DFT results

With rev-vdW-DF2 on r2SCAN+rVV10 geometries, we obtain for the reaction Si-O + HCl → Si-Cl + H-O of one molecule with one Si-O bond in OSG (SiCOH) with two methyl groups per three Si atoms (modeled as Si27C18O45H54) (attack at the Si of one SiO4 unit, 1.62 Å bond taken as typical, leaving O shared by 2 Si with a bridging angle of 139°) (remark: barely checked against measurements; the glass is a bond-switching model; probably about 0.2 eV too low, to judge by coupled cluster on molecules) an energy of the transition state with respect to the separated reactants (free molecule and glass) of 1.24 eV and an activation barrier ΔE‡ referenced to the molecule's most stable precursor state at the bond of 1.61 eV. With CCSD(T)//ωB97X-D3(BJ), we obtain for the bimolecular gas-phase exchange GeCl4 + SiH3N(CH3)2 → GeCl3N(CH3)2 + SiH3Cl (remark: not checked against measurements) a ΔH_rxn at 298 K of -17.6 kJ/mol. With DD-RSH-CAM, we obtain for P on C's site in Si2CN4 (space group Aea2) (remark: this method missed its lab check on levels) a zero-phonon line for electron capture in charge state 0 of 4.25 eV, a Franck-Condon shift dFC for capture of an electron by a center of charge 0 of 0.95 eV, a mean phonon energy Eph for capture of an electron by the 0 charge state of 101 meV, a HR factor S, lower limit (e⁻ capture, charge state 0) of 9.5, a classical electron capture barrier ΔEb (initial charge 0) of 2.85 eV and a peak emission energy Eem for electron capture at charge 0 (if radiative) of 3.30 eV. Calculations on the gas-phase dissociative ionization e⁻ + MnBr(CO) → Mn(CO)⁺ + Br + 2 e⁻ with r2SCAN-D4//ωB97X-D3(BJ) (remark: not checked against measurements) yield a thermodynamic threshold energy at 0 K of 10.89 eV. Calculations on the reaction OH* + BuSH → SBu* + H2O (BuSH = butanethiol) on hydroxylated (-111) surface of monoclinic ZrO2, with 4.5 bridging OH groups per nm² (1.33 nm² periodic slab, gas held at 10 Pa) with transition-state theory on HSE06-D3(BJ)//r2SCAN+rVV10 (remark: r2SCAN+rVV10 missed its lab check on sticking probabilities; includes a rearrangement of the surface; no saddle was found) yield a log10 of the site-normalised net rate (s⁻¹) at 150 °C, parallel reactions not considered of 4.4, a log10 of the site-normalised net rate (s⁻¹) at 250 °C, parallel reactions not considered of 4.4, a log10 of the site-normalised net rate (s⁻¹) at 350 °C, parallel reactions not considered of 4.3 and a log10 of the site-normalised net rate (s⁻¹) at 450 °C, parallel reactions not considered of 4.3. Calculations on Me2AlCl on Ge(111) whose top Ge atoms each carry one Cl (intact molecule, surface coverage 0.80 nm^-2) with HSE06-D3//r2SCAN+rVV10 (remark: not checked against measurements) yield an E(adsorbate/surface) − E(surface) − ½E([AlMe2Cl]2) of 0.28 eV. Calculations on P21/c ZrO2 with 3.12% of the cations replaced by Mg and 6.25% by Ta (fully relaxed Zr29Ta2MgO64 supercell, one special quasi-random structure) with r2SCAN+rVV10 yield an effective CN of Ta of 6.7, an average bond distance of Ta to its bonded neighbors of 2.047 Å, an effective CN of Zr of 6.7, an average bond distance of Zr to its bonded neighbors of 2.139 Å, an effective CN of Mg of 6.3 and an average bond distance of Mg to its bonded neighbors of 2.164 Å. With rev-vdW-DF2, we obtain for MeCHO adsorbed on Ru(0001), with a full layer of H in fcc hollows (intact molecule, surface coverage 0.99 nm^-2) (remark: not checked against measurements; at best metastable, as a reacted form is lower in r2SCAN+rVV10) a binding energy to the surface (negative if bound) of -0.25 eV.